| formula | functional | bulk modulus K [GPa] |
|---|---|---|
| antiperovskite Ca₃NGe | DFT (PBEsol) | 60 |